* KPH2Cl8 [P-1]: r2SCAN+rVV10 shifted to the HSE06 gap refractive index in the long-wavelength limit 1.76, ion-clamped dielectric constant 3.10, index of refraction at 589 nm 1.79, zero-frequency electronic birefringence Δn(0) 0.064, birefringence Δn at 589 nm 0.066, Abbe number V_d 31